{"compound": "wurtzite zinc sulfide(10-10) surface", "space_group": "P6_3mc", "system": "t_film = 13.3 Å", "method": "LAK", "EA [eV]": 3.39, "measured": "ZnS (zincblende, F-43m): electron affinity 3.9 eV"}
{"compound": "monoclinic CdSn2O3(100) surface", "space_group": "C2/m", "system": "t_film = 4.6 Å", "method": "r2SCAN", "EA [eV]": 3.31}
{"compound": "rock-salt lead selenide(110) surface", "system": "t_film = 4.4 Å", "method": "r2SCAN", "EA [eV]": 3.12, "measured": "PbSe (Fm-3m): electron affinity 4.2 eV"}
{"compound": "Li4SrN2", "space_group": "I41/amd", "system": "(110) surface, 5.4 Å film", "method": "HSE06+D3(BJ)", "remark": "doubtful: the step to a band edge, which was taken from another method's bands, may not hold here", "EA [eV]": 2.16}
{"compound": "InGa5S6", "system": "isolated sheet", "method": "LDA", "remark": "doubtful", "EA [eV]": 3.97}
{"compound": "germanium monosulfide (GeS)", "system": "isolated sheet", "method": "LDA", "EA [eV]": 3.91}
{"compound": "YScN2", "system": "(110)-oriented film, ~10 Å thick ({100} of the parent cubic lattice), outermost Y replaced by Al", "method": "PBEsol", "EA [eV]": 4.30}
{"compound": "chalcopyrite cadmium germanium arsenide(110) surface", "space_group": "I-42d", "system": "t_film = 4.2 Å", "method": "PW91", "EA [eV]": 4.25}
{"compound": "monoclinic indium germanate(110) surface", "system": "t_film = 16.0 Å", "method": "HSE06@PBE", "EA [eV]": 5.62}
{"compound": "rock-salt aluminum nitride(110) surface", "system": "t_film = 5.7 Å", "method": "PBEsol", "EA [eV]": 3.86, "measured": "AlN (phase not stated): electron affinity 1.9 eV (clean surface, approximate)"}
{"compound": "zinc-blende InSb", "space_group": "F-43m", "system": "(110) surface, 9.3 Å film", "method": "LDA", "EA [eV]": 4.19, "measured": "electron affinity 4.59 eV (single crystal, (110) face, photoelectric threshold minus gap)"}
{"compound": "TiSiN2O", "space_group": "Cc", "system": "(010) surface, 5.8 Å film", "method": "PBEsol", "EA [eV]": 3.27}
{"compound": "rhombohedral Cd2Hg2SeTe3(11-20) surface", "space_group": "R3m", "system": "t_film = 4.6 Å", "method": "r2SCAN", "EA [eV]": 3.66}
{"compound": "monoclinic YInB2N4(010) surface", "space_group": "Cm", "system": "t_film = 5.8 Å", "method": "HSE06@PBE", "EA [eV]": 3.27}
{"compound": "orthorhombic ordered Sr0.5Ca0.5H2(010) surface", "space_group": "Pmc2_1", "system": "t_film = 20.8 Å", "method": "BLYP+D3(BJ)", "EA [eV]": 0.45}
{"compound": "γ-copper(I) chloride(110) surface", "system": "t_film = 17.3 Å", "method": "PBE+D3(BJ)", "remark": "doubtful: the cells may differ in a second way, such as a distortion that only some of them made, so their differences needn't come from the stated change", "EA [eV]": 3.81}
{"compound": "KNaLi2Te2", "space_group": "Pmma", "system": "(110) surface, 9.3 Å film", "method": "PBE+D3(BJ)", "EA [eV]": 2.19}
{"compound": "rock-salt potassium hydride(110) surface", "system": "t_film = 11.9 Å", "method": "LAK", "EA [eV]": 0.60}
{"compound": "ferroelectric sodium nitrite(010) surface", "system": "t_film = 10.8 Å", "method": "BLYP", "EA [eV]": 3.93}
{"compound": "tetragonal MgPb3O4", "space_group": "I4mm", "system": "isolated sheet, 2 layers thick", "method": "LDA", "remark": "doubtful", "EA [eV]": 2.27}
{"compound": "ZrGeO4", "space_group": "Cmmm", "system": "(100) surface, 6.5 Å film", "method": "HSE06@PBE", "EA [eV]": 5.83}
{"compound": "orthorhombic InAl2P3(100) surface", "space_group": "Cmc2_1", "system": "t_film = 6.0 Å", "method": "PBE", "EA [eV]": 4.48}
{"compound": "orthorhombic Sc2SnO5(001) surface", "space_group": "Cmcm", "system": "t_film = 15.7 Å", "method": "PBEsol", "EA [eV]": 1.97}
{"compound": "lonsdaleite germanium(10-10) surface", "system": "3.5 Å slab, dangling bonds saturated with H", "method": "HSE06", "EA [eV]": 3.08}